μ-Nb6Fe7; r2SCAN+rVV10; magnetization M 1.10 Bohr magnetons per atom
UNiC2 [P4/nmm]; HSE06; magnetization M 0.56 Bohr magnetons per atom
Hf3VFe8 [R3m]; PBEsol (remark: doubtful); magnetization M 0.91 Bohr magnetons per atom
BaCo2Sn2 [I4/mmm]; PBEsol; magnetization M 0.17 Bohr magnetons per atom
Ag2CoSnS4 [I-4], +0.5% (001) biaxial strain; r²SCAN; magnetization M 0.00 Bohr magnetons per atom
BaCo2Ge [P63/mmc], at 6 GPa; TM (remark: doubtful); magnetization M 0.60 Bohr magnetons per atom
ScCr2AlO6 [R3]; r²SCAN; magnetization M 0.60 Bohr magnetons per atom
VHf3S4Te4 [P3m1], under +2.4% shear between [11-20] and [0001]; r2SCAN+rVV10; magnetization M 0.10 Bohr magnetons per atom
VFe2 [I4/mmm]; r²SCAN (remark: doubtful); magnetization M 1.12 Bohr magnetons per atom
CoAg6Al [P4/mmm], +1.5% (001) biaxial strain; TM; magnetization M 0.00 Bohr magnetons per atom
Ti2Co7 [Fmmm]; PBEsol; magnetization M 0.81 Bohr magnetons per atom
Bi2RuScO6 [P4/mmm]; LDA; magnetization M 0.00 Bohr magnetons per atom